{"formula": "AgF16Li3O8Re4", "sg": "Pmm2", "xc": "HSE06", "theoretical energy gap including spin-orbit interaction [eV]": 2.19}